Computed values

When Bi_2 cluster on the clean α-Al2O3(0001) surface (lowest-energy isomer identified, without surface reaction) is calculated with rev-vdW-DF2 (remark: the same calculation in r2SCAN+rVV10 missed its lab check; the flat form isn't level), the average adatom–adatom binding energy per atom of the cluster, isolated-adatom reference (positive = attractive) is 0.98 eV, the energy to remove one atom from the cluster as an isolated adatom is 1.97 eV and the Eb = (E_slab + n E_atom − E_cluster/slab)/n is 2.09 eV. We ran HSE06+D3(BJ)//r2SCAN+rVV10 on Al_2 adsorbed on a 2D h-BN monolayer (lowest-energy isomer identified, without surface reaction) (remark: the same calculation in r2SCAN+rVV10 missed its lab check) and found that its average adatom–adatom binding energy per atom of the cluster, isolated-adatom reference (positive = attractive) is 0.75 eV, its energy to remove one atom from the cluster as an isolated adatom is 1.51 eV and its Eb = (E_slab + n E_atom − E_cluster/slab)/n is 1.18 eV. When a 2-atom Mo cluster on Si(100)-(2×1), with one F on each dimer atom (lowest form found, including any reaction with the surface) is calculated with r2SCAN+rVV10 (remark: this method missed its lab check; an atom lies within the surface; includes the cost of raising sunken adatoms to the surface; it reacts with the surface, and a lower structure may well be missing), the average adatom–adatom binding energy per atom of the cluster, isolated-adatom reference (positive = attractive) is 0.73 eV. We ran HSE06+D3(BJ)//r2SCAN+rVV10 on an adsorbed gold cluster of 2 atoms on single-layer MoS2 (lowest-energy isomer identified, without surface reaction) (remark: the same calculation in r2SCAN+rVV10 missed its lab check) and found that its average adatom–adatom binding energy per atom of the cluster, isolated-adatom reference (positive = attractive) is 0.91 eV, its energy to remove one atom from the cluster as an isolated adatom is 1.83 eV and its Eb = (E_slab + n E_atom − E_cluster/slab)/n is 1.86 eV. When a 2-atom W cluster on bare WC(0001), ending in W (lowest-energy isomer identified, without surface reaction) is calculated with r2SCAN+rVV10 (remark: this method missed its lab check), the average adatom–adatom binding energy per atom of the cluster, isolated-adatom reference (positive = attractive) is 0.20 eV, the energy to remove one atom from the cluster as an isolated adatom is 0.40 eV, the E/atom above the bulk metal is 2.02 eV and the Eb = (E_slab + n E_atom − E_cluster/slab)/n is 6.33 eV. When W_2 cluster on TiN(111) with F at 100% of the next-layer N sites (lowest-energy isomer identified, without surface reaction) is calculated with PBEsol (remark: the same calculation in r2SCAN+rVV10 missed its lab check; rests on an intact structure that is metastable against reacting with the surface; an idealized termination), the average adatom–adatom binding energy per atom of the cluster, isolated-adatom reference (positive = attractive) is 2.74 eV, the energy to remove one atom from the cluster as an isolated adatom is 5.47 eV, the E/atom above the bulk metal is 6.33 eV and the Eb = (E_slab + n E_atom − E_cluster/slab)/n is 2.81 eV. When a 5-atom Rh cluster on Mo(110) (lowest form found, unreacted with the surface) is calculated with RPBE (remark: the same calculation in r2SCAN+rVV10 missed its lab check), the average adatom–adatom binding energy per atom of the cluster, isolated-adatom reference (positive = attractive) is 0.11 eV, the energy to remove one atom from the cluster as an isolated adatom is 0.20 eV, the E/atom above the bulk metal is -0.57 eV, the Eb = (E_slab + n E_atom − E_cluster/slab)/n is 5.55 eV and the splitting energy into 3-atom + 2-atom adsorbed clusters is 0.39 eV. We ran RPBE on a cluster of 4 Bi atoms on the clean Ta termination of θ-TaN(0001) (lowest-energy isomer identified, without surface reaction) (remark: the same calculation in r2SCAN+rVV10 missed its lab check; a larger cell may hold a lower, longer shape) and found that its average adatom–adatom binding energy per atom of the cluster, isolated-adatom reference (positive = attractive) is -0.17 eV, its energy to remove one atom from the cluster as an isolated adatom is -0.31 eV, its Eb = (E_slab + n E_atom − E_cluster/slab)/n is 3.89 eV and its splitting energy into 2-atom + 2-atom adsorbed clusters is 0.09 eV. We ran RPBE on 5-atom tin cluster on the (0001) surface of titanium (lowest-energy isomer identified, without surface reaction) (remark: the same calculation in r2SCAN+rVV10 missed its lab check; the slab's magnetism may be an artefact) and found that its average adatom–adatom binding energy per atom of the cluster, isolated-adatom reference (positive = attractive) is 0.01 eV, its energy to remove one atom from the cluster as an isolated adatom is -0.02 eV, its Eb = (E_slab + n E_atom − E_cluster/slab)/n is 3.79 eV and its splitting energy into 3-atom + 2-atom adsorbed clusters is -0.12 eV. We ran HSE06+D3(BJ)//r2SCAN+rVV10 on a 2-atom Rh cluster on monolayer MoTe2 (lowest form found, unreacted with the surface) (remark: the same calculation in r2SCAN+rVV10 missed its lab check; an atom lies within the surface; a much lower form may have been missed) and found that its average adatom–adatom binding energy per atom of the cluster, isolated-adatom reference (positive = attractive) is 0.70 eV, its energy to remove one atom from the cluster as an isolated adatom is 1.40 eV and its Eb = (E_slab + n E_atom − E_cluster/slab)/n is 3.58 eV. We ran rev-vdW-DF2 on the Rh_6 cluster on a 1T-PtSe2 monolayer (lowest-energy isomer identified, without surface reaction) (remark: the same calculation in r2SCAN+rVV10 missed its lab check; rests on an intact structure that is metastable against reacting with the surface) and found that its average adatom–adatom binding energy per atom of the cluster, isolated-adatom reference (positive = attractive) is 0.83 eV, its energy to remove one atom from the cluster as an isolated adatom is 1.30 eV, its E/atom above the bulk metal is 1.90 eV, its Eb = (E_slab + n E_atom − E_cluster/slab)/n is 4.21 eV and its splitting energy into 3-atom + 3-atom adsorbed clusters is 2.39 eV. We ran PBEsol on 6-atom ruthenium cluster on the (100) surface of copper (lowest-energy isomer identified, without surface reaction) (remark: the same calculation in r2SCAN+rVV10 missed its lab check) and found that its average adatom–adatom binding energy per atom of the cluster, isolated-adatom reference (positive = attractive) is 1.64 eV, its E/atom above the bulk metal is 1.61 eV, its Eb = (E_slab + n E_atom − E_cluster/slab)/n is 6.16 eV, its splitting energy into 4-atom + 2-atom adsorbed clusters is 2.25 eV and its splitting energy into 3-atom + 3-atom adsorbed clusters is 3.87 eV.